Computed values

crystal, case, theory, remark, result
monoclinic Ga2O3, "Zr_{Ga}-V_{Ga} pair, in its lowest form at each charge", DD-r²SCAN, not checked against measurements, "Ω_rel for q = -2 with EF at the valence-band maximum 9.4 Å³; relaxation volume for q = -2, EF at the CBM -5.0 Å³; formation energy shift per percent of tensile biaxial (001) strain, q = -2, at EF = EV -90 meV/%; formation energy change per unit tensile strain under [100] uniaxial stress, q = -2, EF at the valence band maximum -92 meV/%"
"ZnO (wurtzite), Ca content 50% of cation sites", "stress-free, one quasi-random Zn24Ca24O48 cell", r²SCAN, not checked against measurements, piezoelectrically stiffened longitudinal sound velocity along the c axis 5.84 km/s
fourth transition state in the aqueous cleavage of the Si-N bond of Si(NH2)3-N(SiH3)2 (a cluster model of silicon nitride) by HF with H3PO4, "3 further explicit waters, etchant at 1 mol/L, its parts already together, associative path; at this point: Si-F breaks", B3LYP-D4/C-PCM, -, Si-N bond distance (bond to the leaving group) 1.730 angstrom; imag. freq. (abs. value) 87 cm⁻¹
vapor-phase conversion of WH3Cl3 and SiH4 into WH4Cl2 and SiH3Cl by exchange of ligands, -, PW6B95-D3(BJ)//ωB97X-D3(BJ), not checked against measurements, enthalpy of the singlet transition state relative to the separated reactants at 298 K 59.6 kJ mol⁻¹